{"compound": "CaPtSiO5", "space_group": "P212121", "method": "r2SCAN", "bulk modulus [GPa]": 125}
{"compound": "rock-salt niobium carbide", "space_group": "Fm-3m, No. 225", "method": "r2SCAN", "bulk modulus [GPa]": 313, "experiment": "bulk modulus 300 GPa (ultrasonic)"}
{"compound": "W4Co4B3C", "space_group": "Pm", "method": "r2SCAN", "bulk modulus [GPa]": 363}
{"compound": "IrRuSbTeS2", "space_group": "P21, No. 4", "method": "r2SCAN+rVV10", "bulk modulus [GPa]": 152}
{"compound": "Mg2PbO4", "space_group": "Imma, No. 74", "method": "r2SCAN", "bulk modulus [GPa]": 131}
{"compound": "Ga2Al2Ge4TeSe3", "space_group": "R3m", "method": "r2SCAN+rVV10", "bulk modulus [GPa]": 37}
{"compound": "4H-barium ruthenate", "space_group": "P63/mmc, No. 194", "method": "r2SCAN", "bulk modulus [GPa]": 110}
{"compound": "Sn3Pt10Co2Ca", "space_group": "P4/mmm, No. 123", "method": "r2SCAN", "bulk modulus [GPa]": 185}
{"compound": "Co2VTi3O", "space_group": "Fd-3m, No. 227", "method": "PBEsol", "bulk modulus [GPa]": 214}
{"compound": "Zr3S4", "space_group": "Cmmm, No. 65", "method": "r2SCAN+rVV10", "bulk modulus [GPa]": 107}
{"compound": "Zr3ScO", "space_group": "Pm-3m, No. 221", "method": "r2SCAN", "bulk modulus [GPa]": 120}
{"compound": "Y2ThNi2", "space_group": "Pnnm", "method": "r2SCAN", "bulk modulus [GPa]": 64}
{"compound": "Ru7Ta", "space_group": "P-6m2, No. 187", "method": "r2SCAN", "bulk modulus [GPa]": 313}
{"compound": "AlSi2C2N", "space_group": "P3m1", "method": "r2SCAN+rVV10", "bulk modulus [GPa]": 222}
{"compound": "RhRe", "space_group": "Pmma, No. 51", "method": "PBEsol", "bulk modulus [GPa]": 361}
{"compound": "strontium nitride fluoride", "space_group": "R-3m, No. 166", "method": "r2SCAN+rVV10", "bulk modulus [GPa]": 64}
{"compound": "IrAl3S6", "space_group": "Cc, No. 9", "method": "r2SCAN+rVV10", "bulk modulus [GPa]": 62}
{"compound": "Ga5Cd7Zr20N12", "space_group": "P3m1, No. 156", "method": "r2SCAN", "bulk modulus [GPa]": 138}
{"compound": "Mo8Pb7KO32", "space_group": "P-4, No. 81", "method": "r2SCAN", "bulk modulus [GPa]": 63}
{"compound": "Th2YKO6", "space_group": "P-3m1, No. 164", "method": "r2SCAN", "bulk modulus [GPa]": 101}
{"compound": "CuSrP", "space_group": "P63/mmc, No. 194", "method": "r2SCAN+rVV10", "bulk modulus [GPa]": 75}
{"compound": "K2PbHgTe4", "space_group": "I-42m", "method": "r2SCAN+rVV10", "bulk modulus [GPa]": 21}
{"compound": "Si3O3N2", "space_group": "Ima2, No. 46", "method": "r2SCAN", "bulk modulus [GPa]": 138}
{"compound": "Au12Cu3Pt4", "space_group": "P63/m, No. 176", "method": "r2SCAN", "bulk modulus [GPa]": 173}